Compound  System  Functional  Remark  Equilibrium charge state over the entire bandgap of amorphous InGa3Zn2O8 [e]
Ga-site Sn near the a-Al2O3/a-InGa3Zn2O8 interface  0.7 Å from interface 1 in a-InGa3Zn2O8, coordinated by 4 O  r²SCAN  one site in one model; shallow levels aren't counted  1
Ga-site Hf near the a-HfO2/a-InGa3Zn2O8 interface  0.7 Å from interface 2 in a-InGa3Zn2O8, coordinated by 4 O  TASK  one site in one model; shallow levels aren't counted  1